Computed values

AlLaO<sub>3</sub> (Imma, #74), (001) plane strained biaxially by +3.6% by GGA-PBEsol => average electron effective mass 0.67 m0
HfMoO<sub>5</sub> (Pm, #6) by GGA-PBE (remark: doubtful: the k-points may have missed a band edge, or a crossing of bands) => average electron effective mass 0.81 m0
AlO<sub>4</sub>ScZn (R3m, #160) by revTPSS => average electron effective mass 0.38 m0
wurtzite Si<sub>0.5</sub>Ge<sub>0.5</sub>, -0.75% uniaxial strain parallel to [1-100] by GGA-PBEsol (remark: doubtful: the gap is so narrow that the bands may be inverted) => average electron effective mass 0.27 m0
ScGa2AlO6 (R3), -0.75% biaxial strain in the (0001) plane by MS2 => average electron effective mass 0.37 m0
ordered Sc<sub>0.5</sub>Al<sub>0.5</sub>N (Cm, #8), (010) plane strained biaxially by -0.5% by GGA-PBE => average electron effective mass 0.81 m0
Hf<sub>3</sub>S<sub>6</sub>Se<sub>2</sub>Zr (Pm, #6), (001) plane strained biaxially by +4.5% by PBE+D3(BJ) => average electron effective mass 0.64 m0
Bi<sub>2</sub>Cl<sub>8</sub>Mg<sub>3</sub>S<sub>2</sub> (C2/m, #12) by r²SCAN+D3(BJ) => average electron effective mass 0.95 m0
LiLuO2 (R-3m) by GGA-PBEsol => average electron effective mass 0.77 m0
Al<sub>3</sub>As<sub>4</sub>B (Amm2, #38), (100) plane strained biaxially by +1.5% by GLLB-SC => average electron effective mass 0.13 m0
FH<sub>6</sub>NaO<sub>6</sub>Te (R3, #146), -1.6% uniaxial strain parallel to [0001] by GGA-PBEsol => average electron effective mass 0.72 m0
ordered Ga<sub>0.4</sub>Al<sub>0.6</sub>Sb (Imm2, #44), (100) plane strained biaxially by -0.75% by rSCAN => average electron effective mass 0.17 m0
Al5C3N (P63/mmc), +2% uniaxial strain along [0001] by GGA-PBE => average electron effective mass 0.35 m0
GeO<sub>6</sub>Si<sub>2</sub> (C2, #5), +0.75% uniaxial strain parallel to [001] by GGA-PBEsol => average electron effective mass 0.54 m0
Sr2ZrTiO6 (P4/mmm) by PW91 (remark: doubtful) => average electron effective mass 0.68 m0
AsCaO<sub>6</sub>V (Cm, #8), (001) plane strained biaxially by -0.5% by GGA-PBEsol => average electron effective mass 4.45 m0